Calculations on the gas-phase silylation MoHCp(CO)3 + SiH4 → Mo(SiH3)Cp(CO)3 + H2 with ωB97X-D3(BJ) yield a newly formed Mo–Si bond distance in product 1 of 2.54 Å, a MBO of the newly formed Mo–Si bond in product 1 of 0.81, a charge on Mo in the first product from Hirshfeld population analysis of 0.29 e, an interatomic distance for the second product's new H-H bond of 0.76 Å and a Mayer bond order between the two newly bonded H atoms of the second product of 1.00. Calculations on the gas-phase silylation MoOCl3 + SiH4 → MoO(SiH3)Cl2 + HCl with ωB97X-D3(BJ) yield a newly formed Mo–Si bond distance in product 1 of 2.50 Å, a MBO of the newly formed Mo–Si bond in product 1 of 0.99, a charge on Mo in the first product from Hirshfeld population analysis of 0.64 e, a H-Cl bond length in the second product (bond formed by the reaction) of 1.28 Å and a Mayer bond index for the H-Cl bond formed in the second product of 0.99. With ωB97X-D3(BJ), we obtain for the reaction of MoO2I2 with SiH4 to form MoO2(SiH3)I and HI in the gas phase (remark: a species has a lower, rearranged form) a newly formed Mo–Si bond distance in product 1 of 2.55 Å, a MBO of the newly formed Mo–Si bond in product 1 of 0.93 and a charge on Mo in the first product from Hirshfeld population analysis of 0.71 e. With ωB97X-D3(BJ), we obtain for the reaction of MoF6 with SiH4 to form Mo(SiH3)F5 and HF in the gas phase a newly formed Mo–Si bond distance in product 1 of 2.53 Å, a MBO of the newly formed Mo–Si bond in product 1 of 0.88, a charge on Mo in the first product from Hirshfeld population analysis of 0.95 e, a H-F bond length in the second product (bond formed by the reaction) of 0.93 Å and a Mayer bond index for the H-F bond formed in the second product of 0.97. Calculations on the reaction of MoCl5 with Si2H6 to form Mo(SiH3)Cl4 and SiH3Cl in the gas phase with ωB97X-D3(BJ) yield a newly formed Mo–Si bond distance in product 1 of 2.55 Å, a MBO of the newly formed Mo–Si bond in product 1 of 0.88, a charge on Mo in the first product from Hirshfeld population analysis of 0.54 e, a Si-Cl bond length in the second product (bond formed by the reaction) of 2.05 Å, a Mayer bond index for the Si-Cl bond formed in the second product of 1.13 and a partial atomic charge of silicon in the second product (Hirshfeld method) of 0.34 e. Calculations on the reaction of MoO2I2 with Si2H6 to form MoO2(SiH3)I and SiH3I in the gas phase with ωB97X-D3(BJ) (remark: a species has a lower, rearranged form) yield a newly formed Mo–Si bond distance in product 1 of 2.55 Å, a MBO of the newly formed Mo–Si bond in product 1 of 0.93 and a charge on Mo in the first product from Hirshfeld population analysis of 0.71 e. Calculations on the gas-phase reaction MoO2Br2 + SiH(OSiH3)3 → MoO2(Si(OSiH3)3)Br + HBr (second reactant: a molecular model of a hydride; surface modeled: silica) with ωB97X-D3(BJ) (remark: a species has a lower, rearranged form) yield a newly formed Mo–Si bond distance in product 1 of 2.54 Å, a MBO of the newly formed Mo–Si bond in product 1 of 0.84 and a charge on Mo in the first product from Hirshfeld population analysis of 0.73 e. Calculations on the reaction of MoO2F2 with SiH4 to form MoO2(SiH3)F and HF in the gas phase with ωB97X-D3(BJ) (remark: a species has a lower, rearranged form) yield a newly formed Mo–Si bond distance in product 1 of 2.55 Å, a MBO of the newly formed Mo–Si bond in product 1 of 0.94 and a charge on Mo in the first product from Hirshfeld population analysis of 0.88 e.